First-principles data

According to DFT (r2SCAN), orthorhombic Sc₆Zn₅In [Immm] has an optical absorption per unit volume of a small spherical particle in water between 400 and 700 nm of 17 μm²/μm³ and an optical absorption per unit volume of a small spherical particle in water between 700 and 1350 nm of 5.0 μm²/μm³.
According to DFT (r2SCAN), Ti6RhP2 [P-62m] has an optical absorption per unit volume of a small spherical particle in water between 400 and 700 nm of 14 μm²/μm³ and an optical absorption per unit volume of a small spherical particle in water between 700 and 1350 nm of 3.7 μm²/μm³.
At the DFT (r2SCAN) level, orthorhombic Ti₃PO [Cmcm] shows an optical absorption per unit volume of a small spherical particle in water between 400 and 700 nm of 16 μm²/μm³ and an optical absorption per unit volume of a small spherical particle in water between 700 and 1350 nm of 4.7 μm²/μm³.
According to DFT (r2SCAN), CrMn2CoN [P4/mmm] has an optical absorption per unit volume of a small spherical particle in water between 400 and 700 nm of 15 μm²/μm³ and an optical absorption per unit volume of a small spherical particle in water between 700 and 1350 nm of 5.5 μm²/μm³.
At the DFT (r2SCAN) level, monoclinic MgAg₄Au [C2/m] shows an optical absorption per unit volume of a small spherical particle in water between 400 and 700 nm of 33 μm²/μm³ and an optical absorption per unit volume of a small spherical particle in water between 700 and 1350 nm of 0.93 μm²/μm³.
According to DFT (r2SCAN), monoclinic Y₄Mg₇Si₆ [C2/m] has an optical absorption per unit volume of a small spherical particle in water between 400 and 700 nm of 12 μm²/μm³ and an optical absorption per unit volume of a small spherical particle in water between 700 and 1350 nm of 4.5 μm²/μm³.
At the r²SCAN+rVV10 level, orthorhombic SnSe (tin(II) selenide) [Fmm2] shows an optical absorption per unit volume of a small spherical particle in water between 400 and 700 nm of 7.0 μm²/μm³ and an optical absorption per unit volume of a small spherical particle in water between 700 and 1350 nm of 1.8 μm²/μm³.
According to DFT (r2SCAN), orthorhombic Zr₂GaP [Cmcm] has an optical absorption per unit volume of a small spherical particle in water between 400 and 700 nm of 15 μm²/μm³ and an optical absorption per unit volume of a small spherical particle in water between 700 and 1350 nm of 7.5 μm²/μm³.
According to r²SCAN+rVV10, rhombohedral Sn₂BiAs [R-3m] has an optical absorption per unit volume of a small spherical particle in water between 400 and 700 nm of 5.9 μm²/μm³ and an optical absorption per unit volume of a small spherical particle in water between 700 and 1350 nm of 1.4 μm²/μm³.
At the DFT (r2SCAN) level, tetragonal La₂Pd₃AgZn₄ [P-4m2] shows an optical absorption per unit volume of a small spherical particle in water between 400 and 700 nm of 26 μm²/μm³ and an optical absorption per unit volume of a small spherical particle in water between 700 and 1350 nm of 4.4 μm²/μm³.
At the DFT (r2SCAN) level, tetragonal Mn₃B₂ [P4/mbm] shows an optical absorption per unit volume of a small spherical particle in water between 400 and 700 nm of 15 μm²/μm³ and an optical absorption per unit volume of a small spherical particle in water between 700 and 1350 nm of 3.7 μm²/μm³.
At the DFT (r2SCAN) level, tetragonal ordered Hf₂Ga₀.₅Al₀.₅ [P4/mcc] shows an optical absorption per unit volume of a small spherical particle in water between 400 and 700 nm of 16 μm²/μm³ and an optical absorption per unit volume of a small spherical particle in water between 700 and 1350 nm of 7.4 μm²/μm³.